DFT results

Mg2Sc2Li (space group I4/mmm), (100) plane strained biaxially by +3%, remaining dimensions unchanged
functional: r2SCAN meta-GGA
strain energy: 11.12 meV atom⁻¹
mean biaxial stress (tension positive): 2.667 GPa

Na2SiS3 (space group C2/m)
functional: r2SCAN meta-GGA
electron band mass: 0.72 m_e

SnGe4C (space group Cm), under uniaxial strain of -1.5% in the [001] direction
functional: r2SCAN meta-GGA
V/N: 20.2 Å³/atom

CsSnH (space group P21/m)
functional: DFT (PBEsol)
V/N: 32.3 Å³/atom

MoWIr4Si2 (space group P4/mmm)
functional: DFT (PBEsol)
formation energy from the elements: -0.45 eV atom⁻¹

Mo3Pt5 (space group Cmmm)
functional: vdW-DF-cx
remark: doubtful: it includes the strain energy of another functional's geometry
formation energy from the elements: -0.23 eV atom⁻¹

Sr4Mg4Ga3Sn (space group Pm)
functional: HLE17
mean density of states in a window of roughly ±0.4 eV centred on E_F: 0.604 states/eV per atom

SnZnHf2O6 (space group R3)
functional: MS2
directionally averaged hole effective mass (harmonic mean): 1.113 m_e

MnNiSe2O8 (space group P-3m1)
functional: HSE06 hybrid DFT
remark: not the ground state
a-axis lattice constant: 5.345 Å
mass density: 4.293 g/cm^3
mean NN distance: 1.720 Å

Ti6CoPd (space group I4/mmm)
functional: r2SCAN meta-GGA
bulk modulus: 140 GPa

Li2InICl2 (space group I-42m)
functional: rMS-RPBEl
electron band mass: 0.92 m_e

CaZrO3 (space group P4/mbm)
functional: TASK
optical absorption threshold at 10 per micron: 5.503 eV
reflectance at 589 nm: 10.36 %
optical constant n at 589 nm: 1.949
extinction coefficient κ (λ = 589 nm): 0.000
optical constant n at 193 nm: 2.528
extinction coefficient κ (λ = 193 nm): 0.534
experiment: CaZrO3 (orthorhombic perovskite, Pnma): refractive index 2.06 (at 589 nm, greatest principal value)

Ir12Co2Ru (space group I4/m)
functional: PET-OMat-S (machine-learned potential)
V/N: 14.0 Å³/atom

Y4OTe5 (space group C2/m)
functional: MACE-MPA-0 (machine-learned potential)
wavenumber of the lowest-lying optical phonon at the Brillouin zone centre (negative if imaginary): -82.34 cm^-1

Ge2SeTe (space group Cm), (001) plane strained biaxially by +3%, remaining dimensions unchanged
functional: DFT-LDA
strain energy: 13.30 meV atom⁻¹
mean biaxial stress (tension positive): 2.939 GPa

Ge3Si2C (space group P3m1), biaxial ε_∥ = +1%, (10-10) plane
functional: DFT (PBEsol)
mean density of states in a window of roughly ±0.4 eV centred on E_F: 0.163 states/eV per atom
strain energy: 2.152 meV atom⁻¹
mean biaxial stress (tension positive): 1.942 GPa

CaTiIrGa (space group F-43m)
functional: RPA@r²SCAN
formation energy from the elements: -0.39 eV atom⁻¹

SrGeN2O8 (space group C2/m)
functional: SOGGA11
remark: doubtful
directionally averaged hole effective mass (harmonic mean): 2.153 m_e

Cd2Mg3S3Se2 (space group Imm2)
functional: optB88-vdW
electron band mass: 0.19 m_e

Ti4CoCu8Al3 (space group P4/mmm), (001) plane strained biaxially by +1.6%, remaining dimensions unchanged
functional: HISS
remark: doubtful: the cells may be in different spin or electronic states, so their differences needn't come from the stated change
mean density of states in a window of roughly ±0.4 eV centred on E_F: 0.361 states/eV per atom
near-E_F spin polarization: 8.23 %
maximum local spin moment: 2.385 Bohr magnetons

beryllium telluride (BeTe) (space group F-43m), under uniaxial strain of -1.2% in the [110] direction
functional: PET-MAD-S 1.6 (machine-learned potential)
V/N: 22.5 Å³/atom

Ta2Ru4CoNi (space group P4/mmm), uniaxially strained by -3% along [001], zero transverse strain
functional: r²SCAN+rVV10
mean density of states in a window of roughly ±0.2 eV centred on E_F: 0.939 states/eV per atom

In3Al2P2N2As (space group Pm), under uniaxial strain of +1% in the [001] direction
functional: r2SCAN meta-GGA
strain energy: 0.848 meV atom⁻¹
uniaxial stress (tension positive): 1.470 GPa

Ge3Si4 (space group C2/m), on the lattice of Pt3Si4
functional: OFR2
mean density of states in a window of roughly ±0.2 eV centred on E_F: 0.407 states/eV per atom

LaCoGe2 (space group Cmcm)
functional: MS-PBEl
mean density of states in a window of roughly ±0.2 eV centred on E_F: 0.538 states/eV per atom

ScIr2Ga (space group Fm-3m)
functional: optB86b-vdW
mean density of states in a window of roughly ±0.2 eV centred on E_F: 0.110 states/eV per atom
G_Hill: 96.98 GPa
E_VRH: 251.5 GPa
elastic modulus C11: 312.1 GPa
elastic modulus C12: 152.9 GPa
elastic modulus C44: 110.7 GPa

Ba3ZrTiRuO9 (space group Amm2)
functional: MACE-MPA-0 (machine-learned potential)
formation energy from the elements: -2.83 eV atom⁻¹

pyrite platinum pernitride, (001) plane strained biaxially by +1.6%, remaining dimensions unchanged
functional: DFT-LDA
remark: doubtful
directionally averaged hole effective mass (harmonic mean): 0.235 m_e

Sc4AsP3S8Se8 (space group C2)
functional: DFT (PBEsol)
V/N: 24.1 Å³/atom

KBa2O6I (space group R-3), under uniaxial strain of -0.8% in the [11-20] direction
functional: r2SCAN meta-GGA
remark: doubtful: the cells may differ in a second way, such as a distortion that only some of them made, so their differences needn't come from the stated change
computed smallest direct gap: 3.903 eV

ScAgO2 (space group P63/mmc)
functional: HSE06 hybrid DFT
mass density: 5.510 g/cm^3
mean NN distance: 2.086 Å
a-axis lattice constant: 3.224 Å
lattice constant c: 12.37 Å
average of the 6 shortest interatomic distances from the Sc site: 2.122 Å

Li2MgCdBi2 (space group P-4m2)
functional: DFT-LDA
wavenumber of the lowest-lying optical phonon at the Brillouin zone centre (negative if imaginary): 32.83 cm^-1